Q: What does DFT (r2SCAN) give for CoCu<sub>2</sub>Ti<sub>4</sub> (R-3m)?
A: The V/N is 14.8 Å³/atom.

Task: estimate the HSEsol result for Al5SiS4 (I4/m) (at 8 GPa).
Answer: N(E) within ~0.2 eV of E<sub>F</sub> 0.221 states/eV per atom

Task: estimate the HSE06+D3 result for HfPtSSe<sub>3</sub> (Cm).
Answer: unit-cell edge length a 12.39 Å, lattice parameter b 3.671 Å, unit-cell edge length c 6.072 Å, theoretical density 7.850 g cm⁻³, mean nearest-neighbour (NN) spacing 2.493 Å and conventional-cell β 100.1 °

Task: estimate the DFT-LDA result for CsBaP (F-43m).
Answer: harmonic average of the effective mass of holes over crystal directions 0.791 m0, G<sub>Hill</sub> 6.33 GPa, Young's modulus (Voigt–Reuss–Hill average) 17.52 GPa, elastic tensor component C<sub>11</sub> 43.12 GPa and elastic tensor component C<sub>12</sub> 15.83 GPa

Q: What does DFT-LDA give for SrPtPb (P2<sub>1</sub>3)?
A: The N(E) within ~0.4 eV of E<sub>F</sub> is 0.523 states/eV per atom.

Q: What does WC give for MgCdZn2O4 (Pm) (+2% biaxial strain in the (010) plane, other dimensions held)?
A: The computed direct gap E<sub>g</sub>,dir is 0.673 eV.

Task: estimate the HSE12s result for Mg3La4Ge (P4/mmm) (+1.5% biaxial strain in the (110) plane).
Answer: computed E<sub>gap</sub> 0.00 eV

Task: estimate the DFT (PBEsol) result for PbRhO<sub>3</sub> (P6<sub>3</sub>/mmc).
Answer: V/N 13.1 Å³/atom